{"compound": "Cu3CrF8 (copper chromium fluoride)", "space_group": "C2", "method": "r²SCAN+U", "remark": "elastically unstable", "ρ_calc [g cm⁻³]": 4.23}
{"compound": "CoCu2LaO7Ra2", "space_group": "Pmmm", "method": "r²SCAN+U", "ρ_calc [g cm⁻³]": 7.84, "E_form (SOC) [eV atom⁻¹]": -2.087}
{"compound": "Ba3Pd4Bi4 intermetallic", "space_group": "Immm", "method": "r²SCAN+rVV10", "ρ_calc [g cm⁻³]": 8.74}
{"compound": "InVF6 (indium vanadium fluoride)", "space_group": "Fm-3m", "method": "r²SCAN+U", "ρ_calc [g cm⁻³]": 3.61}